{"compound": "Y3ONS2", "space_group": "C2/m, monoclinic", "system": "F substituting for S, Wyckoff position 4i (0.22, 0, 0.15)", "method": "r2SCAN with HSE06 band edges", "remark": "further charges may be stable", "transition level above valence band (+1/0) [eV]": 3.16}
{"compound": "Be4Te3Se", "space_group": "P-4m2, tetragonal", "system": "Te self-interstitial", "method": "r2SCAN with HSE06 band edges", "transition level above valence band (0/-2) [eV]": 2.13, "transition level below conduction band (0/-2) [eV]": 0.49}